Calculations on the Mg-Ni-Cu compound Mg2NiCu [No. 123] with r2SCAN meta-GGA yield a phonon-limited in-plane resistivity ρ_ab at 300 K of 5.717 uOhm cm, a phonon contribution to the c-axis resistivity at 300 K of 5.985 uOhm cm, an EPC constant λ of 0.217 and an electron mean free path λ (300 K) of 16.48 nm.

With r2SCAN meta-GGA, we obtain for Nb2Si [I4/mcm] a phonon-limited in-plane resistivity ρ_ab at 300 K of 57.08 uOhm cm, a phonon contribution to the c-axis resistivity at 300 K of 30.74 uOhm cm, an EPC constant λ of 0.401 and an electron mean free path λ (300 K) of 4.465 nm.

With r2SCAN meta-GGA, we obtain for the Hf-Zn-Ga compound Hf4ZnGa [No. 97] a phonon-limited in-plane resistivity ρ_ab at 300 K of 101.6 uOhm cm, a phonon contribution to the c-axis resistivity at 300 K of 35.50 uOhm cm, an EPC constant λ of 0.609 and an electron mean free path λ (300 K) of 2.517 nm.

Calculations on Zr2AgCu [P4mm] (on the lattice of Ti2AgCu) with DFT (PBEsol) yield a phonon-limited in-plane resistivity ρ_ab at 300 K of 12.35 uOhm cm, a phonon contribution to the c-axis resistivity at 300 K of 12.41 uOhm cm, an EPC constant λ of 0.325 and an electron mean free path λ (300 K) of 8.914 nm.

With r2SCAN meta-GGA, we obtain for CaMoB4 [P6/mmm] (remark: doubtful: two programs disagree under PBEsol) a phonon-limited in-plane resistivity ρ_ab at 300 K of 11.26 uOhm cm, a phonon contribution to the c-axis resistivity at 300 K of 44.59 uOhm cm and an EPC constant λ of 0.391.

Calculations on TaGe2 (tantalum germanide) [No. 129] with r2SCAN meta-GGA yield a phonon-limited in-plane resistivity ρ_ab at 300 K of 21.05 uOhm cm, a phonon contribution to the c-axis resistivity at 300 K of 73.78 uOhm cm, an EPC constant λ of 0.431 and an electron mean free path λ (300 K) of 6.372 nm. Experimentally, TaGe2 (P6222) has a resistivity of 70.5 μΩ cm (298 K).

With r2SCAN meta-GGA, we obtain for Zr3Hf2AlC2 (zirconium hafnium aluminum carbide) [No. 156] (fixed Zr3Ta2AlC2 cell) a phonon-limited in-plane resistivity ρ_ab at 300 K of 28.38 uOhm cm, a phonon contribution to the c-axis resistivity at 300 K of 187.4 uOhm cm, an EPC constant λ of 0.431 and an electron mean free path λ (300 K) of 6.538 nm.

Calculations on the Ca-Pt-Ag compound Ca2Pt3Ag [No. 166] (fixed Ca2Pt3Cu cell) with r2SCAN meta-GGA yield a phonon-limited in-plane resistivity ρ_ab at 300 K of 19.97 uOhm cm, a phonon contribution to the c-axis resistivity at 300 K of 21.55 uOhm cm, an EPC constant λ of 0.336 and an electron mean free path λ (300 K) of 7.785 nm.

Calculations on the Sc-Ti-Ir compound Sc3TiIr4 [No. 123] with r2SCAN meta-GGA yield a phonon-limited in-plane resistivity ρ_ab at 300 K of 22.14 uOhm cm, a phonon contribution to the c-axis resistivity at 300 K of 7.839 uOhm cm and an electron mean free path λ (300 K) of 15.74 nm.

Calculations on the Ta-Mo compound TaMo2 [No. 123] with r2SCAN meta-GGA yield a phonon-limited in-plane resistivity ρ_ab at 300 K of 4.516 uOhm cm, a phonon contribution to the c-axis resistivity at 300 K of 5.222 uOhm cm, an EPC constant λ of 0.238 and an electron mean free path λ (300 K) of 19.63 nm.

With r2SCAN meta-GGA, we obtain for Nb5C2N3 [No. 187] a phonon-limited in-plane resistivity ρ_ab at 300 K of 15.61 uOhm cm, a phonon contribution to the c-axis resistivity at 300 K of 183.6 uOhm cm, an EPC constant λ of 0.314 and an electron mean free path λ (300 K) of 6.478 nm.

With r2SCAN meta-GGA, we obtain for Zr2CSb [No. 166] a phonon-limited in-plane resistivity ρ_ab at 300 K of 29.64 uOhm cm, a phonon contribution to the c-axis resistivity at 300 K of 90.33 uOhm cm, an EPC constant λ of 0.769 and an electron mean free path λ (300 K) of 3.380 nm.